We ran DFT (PBE) on an orthorhombic Si$_2$CGe(1 1 0) slab (Pmc2$_1$, no. 26) (9.0 Å slab) and found that its surface energy per unit area is 0.68 J m⁻². When an orthorhombic Zr$_2$N$_2$O(0 0 1) slab (Pnma, no. 62) (8.4 Å slab) is calculated with PET-MAD-S 1.6 (machine-learned potential), the surface energy per unit area is 2.07 J m⁻². We ran DFT (LDA) on a tetragonal ordered In$_{0.6}$Ga$_{0.4}$As(1 0 0) slab (I$\bar{4}$m2, no. 119) (8.5 Å slab) (remark: doubtful: it includes the strain energy of another functional's geometry) and found that its surface energy per unit area is 0.66 J m⁻². When the (001) surface of B20 MnSi (P213) (8.9 Å film) is calculated with DFT (r2SCAN) (remark: doubtful: it includes the strain energy of another functional's geometry), the surface energy per unit area is 1.83 J m⁻². We ran DFT (PBE) on an orthorhombic hafnium molybdenum phosphide HfMoP$_2$(0 1 0) slab (Imm2, no. 44) (6.8 Å slab) and found that its surface energy per unit area is 2.01 J m⁻². When a tetragonal vanadium titanium tantalum carbide VTiTaC$_3$(1 1 0) slab (I4mm, no. 107) (4.3 Å slab) is calculated with DFT (PBE) (remark: doubtful: it includes the strain energy of another functional's geometry), the surface energy per unit area is 1.67 J m⁻². In the lab, the (110) surface of ZnSe (F-43m) shows a surface energy of 0.6 J/m² ((110) face, fracture energy, fracture experiments). We ran rev-vdW-DF2 on a zinc-blende ZnSe(1 1 0) slab (10.0 Å slab) (remark: doubtful: it includes the strain energy of another functional's geometry) and found that its surface energy per unit area is 0.49 J m⁻². When the (100) surface of Na2Au3 (Immm) (9.5 Å film) is calculated with DFT (PBE), the surface energy per unit area is 0.53 J m⁻². When an orthorhombic GeTiO$_4$(1 0 0) slab (Cmmm, no. 65) (9.7 Å slab) is calculated with DFT (PBE), the surface energy per unit area is 0.58 J m⁻². We ran DFT (PBEsol) on the (111) surface of Al2Ti (Fm-3m) (14.2 Å film) (remark: doubtful: the cells may differ in a second way, such as a distortion that only some of them made, so their differences needn't come from the stated change) and found that its surface energy per unit area is 0.41 J m⁻². We ran DFT (r2SCAN) on a rhombohedral intermetallic PdIr(10$\bar{1}$1) slab (R$\bar{3}$m, no. 166) (4.7 Å slab) (remark: doubtful: it includes the strain energy of another functional's geometry) and found that its surface energy per unit area is 2.13 J m⁻². When the (11-20) surface of Sn2SeTe (R-3m) (10.8 Å film) is calculated with DFT (r2SCAN) (remark: doubtful: it includes the strain energy of another functional's geometry), the surface energy per unit area is 0.36 J m⁻². We ran SevenNet-l3i5 (machine-learned potential) on the (010) surface of OsSe2 (Pnnm) (11.9 Å film) and found that its surface energy per unit area is 0.81 J m⁻². We ran PET-OMat-S (machine-learned potential) on a WC-type NbN(11$\bar{2}$0) slab (10.3 Å slab) and found that its surface energy per unit area is 2.73 J m⁻². When an orthorhombic ordered PtGe$_{0.5}$Si$_{0.5}$(0 1 0) slab (Pmc2$_1$, no. 26) (18.3 Å slab) is calculated with DFT (PBE), the surface energy per unit area is 1.59 J m⁻². When a tetragonal titanium niobium nitride TiNbN$_2$(0 0 1) slab (I4$_1$/amd, no. 141) (6.4 Å slab) is calculated with optB88-vdW (remark: doubtful: it includes the strain energy of another functional's geometry), the surface energy per unit area is 1.62 J m⁻².